Computed values

compound & symmetry & system & theory & remark & result \\
\hline
Zr-substituted wurtzite Al$_{0.75}$Sc$_{0.25}$N (cation-site fraction 6.25%) with compensating cation vacancies (cation-site fraction 2.08%) & - & (0001) layer biaxially strained by -3%, one quasi-random Al$_{32}$Sc$_{12}$Zr$_3$N$_{48}$ structure, one polar domain & LDA & not checked against measurements & e33 piezoelectric coefficient 2.14 C m⁻²; e31 piezoelectric coefficient -0.80 C m⁻²; e15 piezoelectric coefficient -0.47 C m⁻²; e$_{31}$,f -2.00 C m⁻² \\
AlNi & No. 221 & substitutional Ti on the Ni sublattice at an anti-phase boundary on (112), displacement vector 1/2[11-1] & r2SCAN & - & magnetic moment of the titanium atom at a site remote from the fault plane 0.95 Bohr magnetons \\
α-cristobalite SiO2(101) with 4.9 single silanols per nm² & - & etch step (*O)3Si(NH2) + HF(g) + H2O(g) → (*O)2SiF(NH2) + *OH + H2O(g) (HF breaking the Si-O back bond, with H2O as the proton's relay), 1.63 nm² cell & r2SCAN+rVV10 & - & zero-point energy correction to the barrier relative to the adsorbed reactant 0.03 eV; ZPE correction to the transition-state energy relative to the separated reactants 0.23 eV; zero-point vibrational energy (ZPVE) correction to the coadsorption energy of the two unreacted molecules 0.19 eV; zero-point energy correction to the reaction energy from separated reactants to separated products 0.12 eV \\
P42/nmc tetragonal Hf$_{0.5}$Zr$_{0.5}$O$_2$, Al on 6.25% of cation sites, compensating O vacancies on 1.56% of O sites & - & unstressed, disorder represented by a single Hf$_{15}$Zr$_{15}$Al$_2$O$_{63}$ quasirandom cell & PBEsol & not checked against measurements; the cell is held, and may deform if free & ε$_∞$ (mean) 5.23 \\
MoHOF3 adsorbed on Mo(110) & - & - & rev-vdW-DF2 & some starts fell apart, so it may be short-lived & d(Mo–O) in the adsorbate 2.12 Å \\
gas-phase reaction SbEtCl2 → SbCl2 + Et & - & - & r2SCAN-D4//PBE0-D3(BJ) & - & enthalpy of bond dissociation at 298 K 212.6 kJ/mol \\
amorphous InGaZnO_x (In/Ga/Zn molar ratio 5/1/3) & - & Zn atom (bonded to 4 O at 1.92 to 2.00 Å), pristine structure from quench run 2 & LAK on r2SCAN geometries & such values missed their lab check; a learned potential made the glass; the sign means little, as η is near 1 & ⁶⁷Zn quadrupolar coupling constant C_Q 19.3 MHz \\
wurtzite ZnO & P63mc & N on O's site, net spin 2 μB at charge +3 and 1 μB at charge +2 & HISS & one charge is never the lowest (negative U); such values missed their lab check & vertical PL energy, conduction band electron captured by the defect at q = +3 0.63 eV; vertical optical ionization energy, hole to the valence band, initial charge state +3 2.83 eV \\
NiSi & Pnma & Ni migration by the vacancy mechanism, self-diffusion, axes b < a < c, rich limits set by the pure elements or spontaneous vacancies, ignoring other compounds & RPBE on r2SCAN geometries & the same calculation in r2SCAN missed its lab check; an upper bound; diffusion in real samples may be far faster & Q with thermal equilibrium vacancies (Ni-rich limit) 4.18 eV; Q with thermal equilibrium vacancies (Si-rich limit) 3.26 eV \\
the gas-phase reaction W(C6H6)2 → W(C6H6) + C6H6 & - & - & r2SCAN+rVV10//PBE0-D3(BJ) & not checked against measurements; a ground state's spin is unsure & ΔH$_r$(T = 298 K) 391.4 kJ/mol \\
amorphous Al2O3 with 7.2 F per nm² & - & surface F atom (bonded to Al, and to Al of the adsorbate; 0.4 Å above the adsorbate-free surface's top heavy atom) beside intact adsorbed AlMe3, coverage 0.90 per nm² & r2SCAN+rVV10 & one small patch, and a learned potential made the glass; the surface is metastable, as it has a lower form; partly dissociated, with a bond stretched by over 18%; at best metastable, as a reacted form is lower; a bond of the surface opens & bond length d(F-Al) 1.77 Å; distance from surface F to the bonded Al atom of the adsorbate 1.81 Å \\
O-precovered Ru(0001) (0.25 ML, hcp sites, 2×2) & - & F atom (bonded to 2 Ru of the surface) of reacted hexafluorobutadiene (split into F (on Ru) and C4F5 (on O and Ru)), at a coverage of 0.99/nm² & PBEsol ΔSCF on r2SCAN+rVV10 geometries & its lab check passed, but had no case like this; other products may be lower & F 1s core-electron binding energy (CEBE) from E$_F$ on a scale anchored to one measured line 683.03 eV \\
InAs & F-43m & 90° Shockley partial, Burgers vector 1/6⟨112⟩, line along ⟨110⟩, glide plane (111), core structure: glide set, with the double-period reconstruction, dipole array with cores 21 Å apart & LAK on r2SCAN geometries & the same calculation in HSE06 missed its lab check; a filled level lies in the conduction band, which a lone core would probably empty & topmost filled level over both cores, measured from the top of the bulk valence band, at a bulk gap of 0.26 eV 0.30 eV; lowest unoccupied state above the bulk valence band maximum, over both dislocation cores, for a bulk band gap of 0.26 eV 0.50 eV \\
4H-SiC & P63mc & Ta on C's site, 4H polytype, quasi-cubic (k) C site, charge +1, Ta relaxed off the site, no free-carrier scattering, averaged over directions & HSE06 (partly with r2SCAN force constants) + T-matrix and Boltzmann transport & the same calculation in r2SCAN missed its lab check on dopants that give free carriers; the defect's scattering is probably a little low; from a small supercell, whose images affect the defect strongly & defect concentration n$_d$ that lowers κ$_L$ by 10% at 300 K 7e+17 per cm³; defect concentration n$_d$ that lowers κ$_L$ by 50% at 300 K 1.6e+19 per cm³ \\
slab model of the orthorhombic Pca21 HfO$_2$ (001) surface (free-standing, 4 cation layers) & - & c-axis polarization, 2 H$_2$O added to each side of the slab, in-plane cell area 26 Å² & one-shot HSE06 on r2SCAN+rVV10 orbitals and geometries & not checked against measurements & bulk energy difference ΔE, parent phase minus monoclinic (P21/c) phase 71.9 meV per cation \\
interstitial H in amorphous In-Ga oxide (In:Ga = 1:5) & - & 180-atom sample no. 2, Fermi level at the conduction band minimum, against ½H2 & HSE06 (relaxed in HSE06) & a learned potential made the glass; not checked against measurements; includes a lasting rearrangement of the glass & formation energy at the energetically preferred site for a hydroxyl beside a pair of trapped electrons, net charge -1 -0.28 eV \\
reaction Ir(CH2CHCH2)3(g) + 6 HCHO(g) → Ir(s) + 9/2 C2H4(g) + 6 CO(g) + 9/2 H2(g) & - & - & optB88-vdW//rev-vdW-DF2 & this method missed its lab check, putting depositions too far uphill & electronic energy of reaction 1.94 eV; Gibbs free energy change at 200 °C for gaseous reactants and products each at 1 bar -4.44 eV; Gibbs free energy change at 300 °C for gaseous reactants and products each at 1 bar -5.56 eV; Gibbs free energy change at 400 °C for gaseous reactants and products each at 1 bar -6.69 eV \\
amorphous InGaZnO$_4$ quenched at 270 K/ps & - & O atom (bonded to 1 Ga and 3 Zn; 2.84 Å from the defect) at interstitial H (charge +1; as a hydroxyl; nearest metals Ga at 2.3 Å, In at 2.5 Å, Ga at 2.5 Å, Zn at 2.6 Å and Ga at 2.7 Å) & HSE06 on r2SCAN geometries & such values missed their lab check; a learned potential made the glass & ¹⁷O C_Q -3.26 MHz \\
gas-phase reaction ZnCl(StBu) → ZnCl + StBu & - & - & PBE0-D3(BJ) & - & Zn-S bond length to the leaving ligand in the reactant 2.132 Å; overall Wiberg-Mayer bond order between the leaving ligand and the rest of the complex 0.64; relaxed bond force constant k$_{relaxed}$ for the bond that dissociates 226 N/m; net Bader charge on the leaving group in the reactant -0.37 e; non-ZPE-corrected dissociation energy to fragments in their unrelaxed geometries 332 kJ/mol \\
gas-phase reaction PH2Me → PH2 + Me & - & - & a collision-limit estimate on PBE0-D3(BJ) & not checked against measurements & upper-limit estimate of log10(k$_∞$ / s⁻¹) at T = 200 °C -14.6; upper-limit estimate of log10(k$_∞$ / s⁻¹) at T = 300 °C -8.9; upper-limit estimate of log10(k$_∞$ / s⁻¹) at T = 400 °C -5.0 \\
Cl/Si(100)-(2×1) (two Cl per dimer, one on each atom) & - & one impact of a neutral 35 eV Ar atom, incident along the normal, on a line that passes 1.91 Å from Si 1.2 Å below the top and 0.14 Å from Si 2.5 Å below the top, slab at 0 K, depths below the host's highest atom, negative above it & r2SCAN molecular dynamics & one trajectory, not a mean & projectile kinetic energy E$_k$ at time 1 fs 35.04 eV; projectile kinetic energy E$_k$ at time 6 fs 34.95 eV; projectile kinetic energy E$_k$ at time 11 fs 34.62 eV; projectile kinetic energy E$_k$ at time 16.1 fs 33.89 eV; projectile kinetic energy E$_k$ at time 21.2 fs 33.41 eV; projectile kinetic energy E$_k$ at time 26.3 fs 33.69 eV \\
α-SnO & - & P interstitial defect & DD-RSH-CAM & a further charge may be stable; a lower state may be missing; this method missed its lab check & most positive stable charge state 0.00 e; lowest thermodynamically stable charge state -1 e \\
SiH$_2$Cl$_2$(ads) → SiH$_2$Cl(ads) + Cl(ads) on TiSi$_2$(111) (C54 phase, Si termination, Si precoverage 8.8 nm⁻²) & - & A = 1.36 nm² & RPBE//rev-vdW-DF2 & not checked against measurements & reaction energy relative to isolated adsorbed species, without coadsorbate interactions -0.38 eV \\
Ge(100)-(2×1)-H with singly H-terminated dimer atoms & - & reaction Ge-H* + AlMe3 → Ge-AlMe2* + CH4 (ligand exchange on a hydrogen-ended surface), surface supercell of 1.28 nm² & RPBE//r2SCAN+rVV10 & not checked against measurements & E$_{ads}$ before reaction (negative = bound) 0.29 eV; reaction energy ΔE, separated reactants → separated products -0.67 eV; reaction energy ΔE, separated reactants → adsorbed products (before desorption) -0.46 eV; energy needed to release the adsorbed product into the gas phase -0.22 eV \\
reaction of [Zr(OH)$_4$(H$_2$O)$_2$] with H$_4$SiO$_4$ in water to give [Zr(H$_3$SiO$_4$)(OH)$_3$(H$_2$O)$_2$] and H$_2$O & - & ligand, in any protonation state: silicate & DLPNO-CCSD(T)/CBS//B3LYP-D4 plus ωB97M-V/SMD solvation with no outer waters & not checked against measurements, and ωB97M-V/SMD's mean absolute error on binding constants is 8.1 log units & base-10 logarithm of the equilibrium constant at 25 °C 4.7 \\
B27 TiSi & - & - & rev-vdW-DF2 & - & harmonic formation enthalpy at 298 K -0.759 eV per atom \\
CH$_3$CH(CH$_2$)NC(CH$_3$)O on Co(0001) & - & - & rev-vdW-DF2 & this method missed its lab check & reaction energy of formation from gaseous CH$_4$, NH$_3$, H$_2$O and H$_2$ 3.77 eV \\
gaseous HfS2⁻ & - & doublet, anion of: hafnium disulfide & ωB97X-D3(BJ) & - & Hf Hirshfeld charge 0.25 e; Hirshfeld charge per S atom -0.62 e; Hf Hirshfeld spin population 0.94; per-atom S Hirshfeld spin population 0.03 \\
MgAl2O4 spinel & Fd-3m & Co on Mg's site & r2SCAN with HSE06 band edges & this method missed its lab check on levels & zero-phonon line for electron capture in charge state +1 4.85 eV; Franck-Condon shift d$_{FC}$ for capture of an electron by a center of charge +1 1.08 eV; mean phonon energy ħω for electron capture at q = +1 89 meV; Huang–Rhys factor (lower bound) for electron capture in the +1 charge state 12.2; classical activation energy for non-radiative electron capture by a centre of charge +1 3.28 eV; emission linewidth at 300 K for electron capture by the +1 charge state 0.75 eV \\
Cu$_2$O(100) with 5.6 bridging OH per 100 Å² (model for the native oxide on copper) & - & reaction MoF6 → MoF5* + F*, supercell area of 1.43 nm² & rev-vdW-DF2//r2SCAN+rVV10 & r2SCAN+rVV10 missed its lab check on barriers; a spin crossing wasn't calculated & apparent barrier (transition state vs. separated reactants) -0.25 eV \\
one germanium atom incorporated on the cobalt sublattice of CoSi$_2$ at 0.7 Å below the silicon-terminated (111) face & - & off-site relaxation of Ge & BEEF-vdW on rescaled rev-vdW-DF2 geometries & the same calculation in rev-vdW-DF2 missed its lab check on pure metals; the thin clean slab is slightly more stable with its upper planes slid & reaction energy for substituting Ge for Co, consuming solid Ge and forming ferromagnetic solid Co 1.18 eV; energy of segregation from the corresponding site 3.8 Å deep to this site (negative if favorable) -1.24 eV \\
an adatom of Hf on free-standing monolayer 2H-MoS2 & - & - & dielectric-dependent range-separated hybrid r2SCAN & the same atoms are lower as another defect; such values missed their lab check & (2+/+) level relative to the valence band maximum 0.38 eV; (2+/+) level's depth below the conduction band minimum 2.37 eV; ε(+2/+1) vs. vacuum -6.28 eV; (+/0) level relative to the valence band maximum 1.54 eV; (+/0) level's depth below the conduction band minimum 1.21 eV; ε(+1/0) vs. vacuum -5.11 eV \\